[SOGGA] (11-20) K3LaBr6 surface [R-3], 4.1-Å-thick slab (remark: doubtful: it includes the strain energy of another functional's geometry): surface formation energy = 0.23 J m-2
[MS1] (1 0 0) TiMoN surface [P4/nmm], 6.1-Å-thick slab (remark: doubtful: it includes the strain energy of another functional's geometry): surface formation energy = 2.91 J m-2
[DFT (PBEsol)] In5As2Sb3 [C2/m], (100) surface, 11.9 Å film (remark: doubtful: the cells may differ in a second way, such as a distortion that only some of them made, so their differences needn't come from the stated change): surface formation energy = 0.56 J m-2
[r2SCAN meta-GGA] (1 0 0) Sr2ScO3Cl surface [P4/nmm], 8.1-Å-thick slab: surface formation energy = 0.81 J m-2
[DFT (PBEsol)] (11-20) Ru3Ir surface [P-6m2], 5.4-Å-thick slab: surface formation energy = 3.80 J m-2
[r²SCAN+SOC] (1 0 1) Sc3Au2Cu surface [P4/mmm], 9.4-Å-thick slab (remark: doubtful: it includes the strain energy of another functional's geometry): surface formation energy = 1.63 J m-2
[HSE06 hybrid DFT] (1 0 0) Sr2Au2Al surface [Fdd2], 10.8-Å-thick slab (remark: doubtful: it includes the strain energy of another functional's geometry): surface formation energy = 0.66 J m-2
[SOGGA] (1 0 0) Cs2AgCuBr6 surface [I4/mmm], 7.4-Å-thick slab (remark: doubtful: it includes the strain energy of another functional's geometry): surface formation energy = 0.14 J m-2
[DFT (PBEsol)] La5Se4S [I4/mmm], (110) surface, 12.0 Å film: surface formation energy = 0.60 J m-2
[PET-OMAD-S (machine-learned potential)] (0 1 0) Ca4AgCuN2 surface [Amm2], 3.5-Å-thick slab: surface formation energy = 0.85 J m-2
[PET-OMat-S (machine-learned potential)] LuCo2Ge2 [I4/mmm], (100) surface, 7.7 Å film: surface formation energy = 1.69 J m-2
[PET-MAD-S 1.6 (machine-learned potential)] (0 1 0) AgTeI surface [C2/m], 4.2-Å-thick slab: surface formation energy = 0.27 J m-2
[r²SCAN+SOC] (0001) Ta3Mo4 surface [R-3m], 6.5-Å-thick slab (remark: doubtful: it includes the strain energy of another functional's geometry): surface formation energy = 3.71 J m-2
[MACE-MPA-0 (machine-learned potential)] (1 1 0) MgScRhZn surface [F-43m], 4.5-Å-thick slab: surface formation energy = 0.98 J m-2
[DFT-LDA] AgAl5 [P-3m1], (10-10) surface, 5.0 Å film (remark: doubtful: it includes the strain energy of another functional's geometry): surface formation energy = 0.98 J m-2
[r²SCAN+SOC] (11-20) ThCu2P2 surface [P-3m1], 4.0-Å-thick slab (remark: doubtful: it includes the strain energy of another functional's geometry): surface formation energy = 1.01 J m-2
[HSE06 hybrid DFT] GaAl4AsSb4 [Imm2], (100) surface, 6.4 Å film: surface formation energy = 0.65 J m-2
[HSE06 hybrid DFT] CoSn [P63/mmc], (10-10) surface, 6.7 Å film (remark: doubtful: it includes the strain energy of another functional's geometry): surface formation energy = 1.38 J m-2
[HSEsol] (1 1 0) Pd4AuCu surface [P4/mmm], 11.7-Å-thick slab (remark: doubtful: it includes the strain energy of another functional's geometry): surface formation energy = 1.71 J m-2
[DFT (PBEsol)] Sr2La2O5 [Cmce], (001) surface, 13.6 Å film: surface formation energy = 1.34 J m-2
[DFT (PBEsol)] (10-10) Ag2V3S6Se surface [P-62m], 9.4-Å-thick slab: surface formation energy = 1.13 J m-2
[vdW-DF-cx] CoNi [C2/m], (001) surface, 15.1 Å film (remark: doubtful: it includes the strain energy of another functional's geometry): surface formation energy = 2.98 J m-2
[HSEsol] Y4Zn3Sn [R-3m], (10-10) surface, 7.3 Å film (remark: doubtful: it includes the strain energy of another functional's geometry): surface formation energy = 1.30 J m-2
[PET-OMAD-S (machine-learned potential)] (1 0 0) RbNaS surface [P4/nmm], 11.6-Å-thick slab: surface formation energy = 0.39 J m-2
[PET-OMAD-S (machine-learned potential)] PtAg [P-3m1], (0001) surface, 9.5 Å film: surface formation energy = 1.15 J m-2
[HSE06 hybrid DFT] CdHgZn2Te4 [Cm], (010) surface, 6.6 Å film: surface formation energy = 0.19 J m-2
[BEEF-vdW] Cd3ZnS4 [R3m], (11-20) surface, 8.1 Å film (remark: doubtful: it includes the strain energy of another functional's geometry): surface formation energy = 0.38 J m-2
[HSE06 hybrid DFT] YbZnSn [P63mc], (10-10) surface, 11.9 Å film (remark: doubtful: it includes the strain energy of another functional's geometry): surface formation energy = 1.25 J m-2
[MACE-MPA-0 (machine-learned potential)] (0 1 0) Ba3Ag5 surface [Cmcm], 11.6-Å-thick slab: surface formation energy = 0.36 J m-2
[HISS+SOC] (1 0 0) LaIr2SnSb surface [P4/nmm], 6.6-Å-thick slab (remark: doubtful: it includes the strain energy of another functional's geometry): surface formation energy = 1.33 J m-2
[GAM] (1 1 0) Ba4GeBr4 surface [C2/m], 13.5-Å-thick slab (remark: doubtful: it includes the strain energy of another functional's geometry): surface formation energy = 0.38 J m-2
[TM] (11-20) SrRu2O6 surface [P-31m], 10.5-Å-thick slab (remark: doubtful: it includes the strain energy of another functional's geometry): surface formation energy = 0.78 J m-2